Simulation summary

According to derived from AMSET without the carriers' screening of phonons (r²SCAN's bands fitted to HSE06's, with spin-orbit coupling), and from the phonons' Boltzmann equation (r²SCAN), monoclinic CuIn5Se4S4 (space group C2, No. 5) (temperature: 600, bands: hse06, carriers: electrons, doping: 19) has a peak figure of merit with electrons at 600 K for the lattice scaled from 300 K of 0.128.

According to derived from AMSET without the carriers' screening of phonons (r²SCAN's bands fitted to HSE06's, with spin-orbit coupling), and from the phonons' Boltzmann equation (r²SCAN+rVV10), orthorhombic CsLuZnTe3 (space group Cmcm, No. 63) has a peak figure of merit with electrons at 600 K for the lattice scaled from 300 K of 0.5.